Within r2SCAN+SOC, Ti2NbMo5 [C2/m] is found to have a V/N of 15.9 Å³ per atom.

BC2Mg2 [#139] was studied in MS1, where its V/N equals 11.5 Å³ per atom.

CoLaY [#71] (under 8 GPa) was studied in AM05, where its V/N equals 21.5 Å³ per atom.

antiperovskite HLi3Te was studied in r2SCAN-L, where its V/N equals 14.2 Å³ per atom.

MoCo2 [Cmcm] (at 10 GPa) was studied in r2SCAN+rVV10+SOC, where its V/N equals 11.3 Å³ per atom.

Within PBEsol, Al2As3B4P3 [#8] (remark: doubtful: it relaxed to a cell whose proportions differ from the given one's by over 8%) is found to have a V/N of 15.3 Å³ per atom.

S2Se4Zr3 [#164] (-2% equibiaxial strain in (0001)) was studied in SCAN+rVV10, where its V/N equals 24.1 Å³ per atom.

BeCd3Se4 [#160] was studied in PBEsol, where its V/N equals 25.2 Å³ per atom.

CoGe4Mn2RuY2 [#21] was studied in PBEsol, where its V/N equals 16.3 Å³ per atom.

MgS3Zn2 [#156] (+1% equibiaxial strain in (0001)) was studied in PET-OMat-S (machine-learned potential), where its V/N equals 21.4 Å³ per atom.

Within HSE06, BaSe4W [#141] is found to have a V/N of 36.9 Å³ per atom.

BaSrLa2Pt8 [Immm] was studied in PET-MAD-S 1.6 (machine-learned potential), where its V/N equals 24.1 Å³ per atom.